DFT results

## amorphous 2:1:3 indium-gallium-zinc oxide, O atom (bonded to 4 In; 2.52 Å from the defect) at an O vacancy (charge 0; the missing O was bonded to 2 In, 1 Ga and 1 Zn; nearest metals Ga at 1.7 Å, In at 2.1 Å, In at 2.4 Å, Zn at 2.7 Å and Zn at 2.9 Å)
DFT (r2SCAN) results
remark: such values missed their lab check; a learned potential made the glass; it may ionize in a larger cell
¹⁷O quadrupolar coupling constant C_Q: -3.26 MHz
quadrupolar asymmetry: 0.46

## amorphous 4:2:3 indium-gallium-zinc oxide, O atom (bonded to 3 In and 1 Zn; 3.32 Å from the defect) at an O vacancy (charge +2; the missing O was bonded to 3 In; nearest metals In at 2.3 Å, In at 2.4 Å, In at 2.7 Å, Ga at 3.0 Å and Zn at 3.1 Å)
HSE06 on r2SCAN geometries results
remark: such values missed their lab check; a learned potential made the glass; includes a lasting rearrangement of the glass
¹⁷O quadrupolar coupling constant C_Q: -4.56 MHz

## glassy InGaZnO₄, O atom (bonded to 1 In, 2 Ga and 1 Zn; to 1 In and 2 Ga without the defect; 3.91 Å from the defect) at an O vacancy holding one H (charge +1; as H on metal; the missing O was bonded to 1 Ga and 2 Zn; nearest metals Ga at 1.7 Å, Zn at 2.2 Å, Zn at 2.3 Å, Ga at 3.2 Å and Ga at 3.4 Å)
HSE06 on r2SCAN geometries results
remark: such values missed their lab check; a learned potential made the glass
¹⁷O quadrupolar coupling constant C_Q: -3.31 MHz

## amorphous 1:1:4 indium-gallium-zinc oxide, O atom (bonded to 1 Ga and 2 Zn; to 1 In, 1 Ga and 2 Zn without the defect; 3.12 Å from the defect) at an O vacancy holding one H (charge +1; as H on metal; the missing O was bonded to 4 Zn; nearest metals Zn at 2.1 Å, Zn at 2.3 Å, Zn at 2.4 Å, Zn at 2.6 Å and Zn at 3.3 Å)
DFT (r2SCAN) results
remark: such values missed their lab check; a learned potential made the glass; includes a lasting rearrangement of the glass
¹⁷O quadrupolar coupling constant C_Q: 4.19 MHz
quadrupolar asymmetry: 0.50

## amorphous 5:1:3 indium-gallium-zinc oxide, O atom (bonded to 3 In and 1 Zn at 2.07 to 2.18 Å), defect-free, melt-quenched sample 4
HSE06 on r2SCAN geometries results
remark: such values missed their lab check; a learned potential made the glass; the sign means little, as η is near 1
¹⁷O quadrupolar coupling constant C_Q: 2.36 MHz

## amorphous In-Ga-Zn oxide (In:Ga:Zn = 1:2:1), O atom (bonded to 2 In and 1 Ga; 3.71 Å from the defect) at an O vacancy (charge +2; the missing O was bonded to 1 In and 2 Ga; nearest metals In at 1.8 Å, Ga at 1.9 Å, Ga at 2.2 Å, Ga at 3.5 Å and Zn at 3.7 Å)
LAK on r2SCAN geometries results
remark: such values missed their lab check; a learned potential made the glass; includes a lasting rearrangement of the glass
¹⁷O quadrupolar coupling constant C_Q: 4.70 MHz

## amorphous In-Zn oxide (In:Zn = 2:1), O atom (bonded to 3 In and 1 Zn; 3.46 Å from the defect) at interstitial H (charge +1; as a hydroxyl; nearest metals Zn at 2.3 Å, In at 2.6 Å, In at 2.6 Å, Zn at 2.6 Å and In at 2.9 Å)
LAK on r2SCAN geometries results
remark: such values missed their lab check; a learned potential made the glass
¹⁷O quadrupolar coupling constant C_Q: 1.55 MHz

## amorphous Ga2O3, O atom (bonded to 3 Ga at 1.82 to 1.96 Å), defect-free, quenched sample 3
LAK on r2SCAN geometries results
remark: such values missed their lab check; a learned potential made the glass
¹⁷O quadrupolar coupling constant C_Q: 4.66 MHz

## amorphous In-Ga-Zn oxide (In:Ga:Zn = 1:1:2), O atom (bonded to 1 In, 2 Ga and 1 Zn; to 1 In and 2 Ga without the defect; 4.00 Å from the defect) at an O vacancy holding one H (charge -1; as H on metal; the missing O was bonded to 2 Ga and 1 Zn; nearest metals Ga at 1.6 Å, Zn at 2.0 Å, In at 3.0 Å, Zn at 3.2 Å and Zn at 3.4 Å)
LAK on r2SCAN geometries results
remark: such values missed their lab check; a learned potential made the glass; it may ionize in a larger cell; metals trap two of the electrons, and in HSE06 such forms are almost never as stable as charge +1; includes a lasting rearrangement of the glass; the sign means little, as η is near 1
¹⁷O quadrupolar coupling constant C_Q: -3.77 MHz

## amorphous 2:1:1 indium-gallium-zinc oxide, O atom (bonded to 3 In; 3.94 Å from the defect) at an O vacancy holding one H (charge -1; as H on metal; the missing O was bonded to 1 In, 1 Ga and 1 Zn; nearest metals In at 2.2 Å, In at 2.6 Å, Ga at 3.3 Å, Zn at 3.6 Å and Ga at 3.8 Å)
LAK on r2SCAN geometries results
remark: such values missed their lab check; a learned potential made the glass; it may ionize in a larger cell; metals trap two of the electrons, and in HSE06 such forms are almost never as stable as charge +1; includes a lasting rearrangement of the glass
¹⁷O quadrupolar coupling constant C_Q: 2.61 MHz

## glassy In₂O₃, O atom (bonded to 4 In at 2.05 to 2.29 Å), defect-free, melt-quenched sample 3
r2SCAN with semicore states results
remark: such values missed their lab check; a learned potential made the glass
¹⁷O quadrupolar coupling constant C_Q: -1.88 MHz

## amorphous 10:1:1 indium-gallium-zinc oxide, O atom (bonded to 3 In at 2.12 to 2.20 Å), defect-free, melt-quenched sample 1
r2SCAN with semicore states results
remark: such values missed their lab check; a learned potential made the glass
¹⁷O quadrupolar coupling constant C_Q: -4.48 MHz

## amorphous In-Ga oxide (In:Ga = 2:1), O atom (bonded to 3 In and 1 Ga; 3.55 Å from the defect) at interstitial H (charge +1; as a hydroxyl; nearest metals Ga at 2.4 Å, In at 2.7 Å, Ga at 2.8 Å, Ga at 3.0 Å and In at 3.2 Å)
HSE06 on r2SCAN geometries results
remark: such values missed their lab check; a learned potential made the glass
¹⁷O quadrupolar coupling constant C_Q: -3.36 MHz

## a-InGaO (In:Ga = 1:1), O atom (bonded to 2 In and 1 Ga at 1.84 to 2.38 Å), defect-free, melt-quenched sample 3
HSE06 on r2SCAN geometries results
remark: such values missed their lab check; a learned potential made the glass
¹⁷O quadrupolar coupling constant C_Q: 5.80 MHz

## amorphous In-Ga-Zn oxide (In:Ga:Zn = 3:1:2), O atom (bonded to 1 In, 1 Ga and 1 Zn; 3.17 Å from the defect) at interstitial H (charge -1; as H on metal; nearest metals Zn at 1.8 Å, In at 1.9 Å, In at 2.8 Å, Zn at 3.1 Å and Ga at 3.3 Å)
DFT (r2SCAN) results
remark: such values missed their lab check; a learned potential made the glass; usually not the lowest form at this charge; the sign means little, as η is near 1
¹⁷O quadrupolar coupling constant C_Q: -4.78 MHz
quadrupolar asymmetry: 0.99

## amorphous 1:3:6 indium-gallium-zinc oxide, O atom (bonded to 3 Ga; 2.87 Å from the defect) at an O vacancy holding one H (charge +1; as H on metal; the missing O was bonded to 2 Ga and 2 Zn; nearest metals Ga at 1.8 Å, Ga at 2.3 Å, Zn at 2.3 Å, Zn at 2.5 Å and Zn at 3.2 Å)
HSE06 on r2SCAN geometries results
remark: such values missed their lab check; a learned potential made the glass
¹⁷O quadrupolar coupling constant C_Q: 5.99 MHz

## amorphous In-Ga-Zn oxide (In:Ga:Zn = 2:2:1), O atom (bonded to 2 In and 1 Ga; to 3 In and 1 Ga without the defect; 2.28 Å from the defect) at interstitial H (charge -1; as a hydroxyl; nearest metals Ga at 2.4 Å, In at 2.4 Å, Zn at 2.5 Å, Zn at 2.7 Å and In at 3.1 Å)
DFT (r2SCAN) results
remark: such values missed their lab check; a learned potential made the glass; metals trap two of the electrons, and in HSE06 such forms are almost never as stable as charge +1; includes a lasting rearrangement of the glass
¹⁷O quadrupolar coupling constant C_Q: 3.71 MHz
quadrupolar asymmetry: 0.22

## a-InGaO (In:Ga = 1:5), O atom (bonded to 1 In and 2 Ga; 3.13 Å from the defect) at interstitial H (charge +1; as a hydroxyl; nearest metals Ga at 2.3 Å, Ga at 2.4 Å, Ga at 2.5 Å, In at 3.1 Å and In at 3.2 Å)
HSE06 on r2SCAN geometries results
remark: such values missed their lab check; a learned potential made the glass
¹⁷O quadrupolar coupling constant C_Q: 6.00 MHz

## amorphous In-Ga-Zn oxide (In:Ga:Zn = 2:1:2), O atom (bonded to 1 In, 1 Ga and 2 Zn; 2.85 Å from the defect) at an O vacancy holding one H (charge +1; as H on metal; the missing O was bonded to 1 In, 1 Ga and 1 Zn; nearest metals Ga at 1.6 Å, Zn at 2.0 Å, In at 2.4 Å, Zn at 3.5 Å and Zn at 3.7 Å)
DFT (r2SCAN) results
remark: such values missed their lab check; a learned potential made the glass
¹⁷O quadrupolar coupling constant C_Q: -3.02 MHz
quadrupolar asymmetry: 0.19

## a-InZnO (In:Zn = 5:1), O atom (bonded to 4 In at 2.08 to 2.59 Å), defect-free, melt-quenched sample 1
HSE06 on r2SCAN geometries results
remark: such values missed their lab check; a learned potential made the glass
¹⁷O quadrupolar coupling constant C_Q: -4.50 MHz

## a-InGaO (In:Ga = 3:1), O atom (bonded to 3 In and 1 Ga; 2.83 Å from the defect) at interstitial H (charge -1; as H on metal; nearest metals Ga at 1.5 Å, Ga at 3.0 Å, In at 3.0 Å, Ga at 3.1 Å and Ga at 3.2 Å)
HSE06 on r2SCAN geometries results
remark: such values missed their lab check; a learned potential made the glass; usually not the lowest form at this charge
¹⁷O quadrupolar coupling constant C_Q: -1.39 MHz